Formula & Symmetry & System & Method & Remark & Result \\
\hline
MoW$_{3}$Se$_{8}$ & P$\bar{6}$m2 & +2.4% biaxial strain in the (0001) plane, other dimensions held & r2SCAN+rVV10 & - & calculated minimum vertical band gap 1.095 eV \\
ZnMg$_{3}$Te$_{4}$ & P$\bar{4}$3m & +4.5% biaxial strain in the (111) plane & MS1 & - & calculated minimum vertical band gap 1.895 eV \\
Ga$_{8}$PAs$_{5}$Sb$_{2}$ & R3m & on the lattice of Al8PAs5Sb2 & HSE06 & - & calculated minimum vertical band gap 0.298 eV \\
CuSn2GaO4 & C2/m & +2% uniaxial strain along [001] & HSE06 & - & calculated minimum vertical band gap 2.499 eV; strain energy 2.837 meV/atom; σ (uniaxial, tension positive) 3.129 GPa \\
LaAlSeS & Pm & - & HISS & - & calculated minimum vertical band gap 1.663 eV; hole effective mass m$_{h}$* harmonically averaged over directions 0.331 mₑ; shear modulus (VRH average) 41.47 GPa; Young's modulus (Voigt–Reuss–Hill average) 103.2 GPa; Poisson's ratio (Hill) 0.244; polycrystalline longitudinal elastic wave velocity v$_{l}$ 5.015 km/s \\
InAsS3Se & P1 & - & PBEsol & - & calculated minimum vertical band gap 1.710 eV \\
Cd3ZnSTe3 & R3m & +3% biaxial strain in the (11-20) plane, other dimensions held & HSE06 & - & calculated minimum vertical band gap 0.931 eV; strain energy 17.13 meV/atom; ⟨σ$_{∥}$⟩ (tension positive) 2.750 GPa \\
In4AlP4As & Imm2 & +1.5% biaxial strain in the (010) plane & r2SCANh & - & calculated minimum vertical band gap 1.557 eV; strain energy 4.992 meV/atom; ⟨σ$_{∥}$⟩ (tension positive) 2.111 GPa \\
BeNaAs & P$\bar{6}$m2 & - & HSE06 & - & calculated minimum vertical band gap 1.922 eV \\
InAsO$_{4}$ & I$\bar{4}$ & - & HSE06 & - & calculated minimum vertical band gap 5.072 eV \\
Zn5Tl2S8 & I-4m2 & on the lattice of Zn5In2S8 & LDA & - & calculated minimum vertical band gap 0.630 eV \\
TiAg$_{4}$Te$_{4}$ & I$\bar{4}$2m & -4.5% biaxial strain in the (110) plane & r2SCAN+rVV10 & - & calculated minimum vertical band gap 1.339 eV \\
ZnCd$_{3}$S$_{3}$Se & P3m1 & - & HSE12 & - & calculated minimum vertical band gap 2.123 eV \\
SnB2TiO6 & R-3 & - & HSE06 & - & calculated minimum vertical band gap 3.239 eV \\
BeCd$_{6}$S$_{7}$ & R3m & - & TASK & - & calculated minimum vertical band gap 2.779 eV \\
Hg$_{2}$Cd$_{3}$S$_{4}$Te & Imm2 & +3% biaxial strain in the (100) plane, other dimensions held & HISS+SOC & - & calculated minimum vertical band gap 0.703 eV; strain energy 19.02 meV/atom; ⟨σ$_{∥}$⟩ (tension positive) 3.567 GPa \\
Zr$_{3}$Cd$_{2}$O$_{8}$ & C2/m & -2.4% uniaxial strain along [001], other dimensions held & HISS+SOC & - & calculated minimum vertical band gap 6.007 eV \\
B$_{2}$NAs & P$\bar{4}$m2 & +1.6% uniaxial strain along [001], other dimensions held & HSE06 & - & calculated minimum vertical band gap 0.714 eV; strain energy 3.397 meV/atom; σ (uniaxial, tension positive) 7.436 GPa \\
MgCaC$_{4}$ & Cmmm & - & SCAN & - & calculated minimum vertical band gap 2.971 eV \\
AlYO$_{3}$ & R$\bar{3}$ & - & HSE06 & - & calculated minimum vertical band gap 6.508 eV \\
CuAgGa2Br8 & C2 & - & r2SCAN & - & calculated minimum vertical band gap 2.140 eV \\
KNaLi2Be4P4 & C2/m & - & HSE12 & - & calculated minimum vertical band gap 2.440 eV \\
In2BP3 & I-4m2 & +3% uniaxial strain along [001] & HSE06 & - & calculated minimum vertical band gap 1.087 eV \\
Zn$_{3}$Mg$_{2}$S$_{2}$Te$_{3}$ & R3m & - & HSE06 & - & calculated minimum vertical band gap 1.600 eV; hole effective mass m$_{h}$* harmonically averaged over directions 0.333 mₑ \\
RbCdYBr5Cl & P1 & -1% uniaxial strain along [001] & TASK & - & calculated minimum vertical band gap 5.042 eV \\
Si$_{2}$CGe & I$\bar{4}$2d & -0.75% biaxial strain in the (001) plane & WC & - & calculated minimum vertical band gap 0.536 eV \\
Li6YLuAs4 & C2/m & +3% biaxial strain in the (100) plane, other dimensions held & HSE06 & - & calculated minimum vertical band gap 0.709 eV; strain energy 14.44 meV/atom; ⟨σ$_{∥}$⟩ (tension positive) 4.230 GPa \\
PtLaSb & F$\bar{4}$3m & - & GW (G0W0@PBE) & - & calculated minimum vertical band gap 0.796 eV \\
AlSbO$_{4}$ & Cmcm & on the lattice of AlAsO4 & SCAN0 & - & calculated minimum vertical band gap 4.478 eV \\
AlInSb$_{2}$ & P$\bar{4}$m2 & +1.6% biaxial strain in the (001) plane, other dimensions held & DD-RSH-CAM & doubtful: the k-mesh, or the interpolation on it, may be too coarse & calculated minimum vertical band gap 0.847 eV \\
CaCsCl$_{3}$ & P4/mbm & - & PBEsol & - & calculated minimum vertical band gap 5.438 eV \\
AgZnAlS3 & Cm & on the lattice of AgZnGaS3 & rev-vdW-DF2 & - & calculated minimum vertical band gap 1.297 eV \\